Simulation summary

Compound & Symmetry & Case & Functional & Result \\
\hline
TaWS$_4$ & - & isolated sheet, uniaxial strain ε$_{yy}$ = +0.75%, y in-plane and ⊥ shortest lattice vector & PBEsol & a-axis length 3.225 Å; unit-cell parameter b 5.655 Å; mean NN distance 2.416 Å; out-of-plane distance between the outermost atoms 3.115 Å; distance from tantalum to the closest atom in its first coordination shell 2.435 Å; maximum first-shell bond length around tantalum 2.462 Å \\
Sn$_3$As$_2$ & Pn$\bar{3}$m & P = 0.5 GPa & PBEsol & a-axis length 6.664 Å; density 5.677 g cm⁻³; mean NN distance 2.886 Å; distance from tin to the closest atom in its first coordination shell 2.886 Å; maximum first-shell bond length around tin 2.886 Å; relative volume variation -1.019 % \\